NbGa3 (I4/mmm) by GGA-PBE -> ρλ figure of merit for basal-plane transport 57.66 10⁻¹⁶ Ω m²
L10 ZnPd, constrained to the FePd lattice by GGA-PBE -> ρλ figure of merit for basal-plane transport 10.92 10⁻¹⁶ Ω m², c-axis resistivity scaling figure of merit (ρ0λ) 6.988 10⁻¹⁶ Ω m²
AlNbC2 (P-6m2) by GGA-PBEsol -> ρλ figure of merit for basal-plane transport 21.70 10⁻¹⁶ Ω m², c-axis resistivity scaling figure of merit (ρ0λ) 13.61 10⁻¹⁶ Ω m²
Zr2Cd (I4/mmm) by GGA-PBE (remark: doubtful) -> ρλ figure of merit for basal-plane transport 12.16 10⁻¹⁶ Ω m²